r²SCAN predicts that Si: silicon with 3 Si removed, in charge state −1, structure 7b7bd4 has an energy from the start of -1.11 eV. PBEsol predicts that HfO2: monoclinic HfO2 with 2 C and 1 N added, and 1 O removed, in charge state +1, structure ed9dbd has an energy from the start of -1.58 eV.